Calculated properties

| formula | system | method | remark | ¹⁷O C_Q [MHz] | quadrupolar asymmetry |
|---|---|---|---|---|---|
| melt-quenched amorphous InGaZnO₄ (quench rate 270 K/ps) | O atom (bonded to 1 Ga and 3 Zn; 2.72 Å from the defect) at interstitial H (charge -1; as a hydroxyl; nearest metals Ga at 2.5 Å, Ga at 2.6 Å, Zn at 2.6 Å, Ga at 2.8 Å and Zn at 2.9 Å) | r2SCAN | such values missed their lab check; a learned potential made the glass; it may ionize in a larger cell; metals trap two of the electrons, and in HSE06 such forms are almost never as stable as charge +1 | 2.56 | 0.78 |